First-principles data

| crystal | case | theory | remark | result |
|---|---|---|---|---|
| (111) face of bare palladium | ordered monolayer of the carboxylic acid C5H10O2 (R-COOH → RCOO* + ½ H2, R = butyl), molecular coverage 5.09 nm⁻², 1 per periodic cell | rev-vdW-DF2 | this kind of calculation missed its lab check; r2SCAN+rVV10's magnetism here may be an artefact | monolayer thickness (from the uncoated surface's top atom to the molecules', not counting H) 7.1 Å |
| amorphous In-Ga-Zn-O (In:Ga:Zn = 5:1:6) | O atom (bonded to 4 Zn; 3.80 Å from the defect) at an O vacancy (charge +2; the missing O was bonded to 1 In, 1 Ga and 2 Zn; nearest metals Zn at 1.9 Å, Zn at 2.2 Å, Ga at 2.4 Å, In at 2.6 Å and Zn at 3.1 Å) | r²SCAN | not checked against measurements; a learned potential made the glass; without the cell's charged background, about 0.2 eV higher per unit of positive charge; with the core hole its sign may differ | initial-state O 1s binding-energy shift (relative to its element's mean in the defect-free film) 0.53 eV; initial-state O 1s binding-energy shift (relative to the same atom without the defect) -0.07 eV |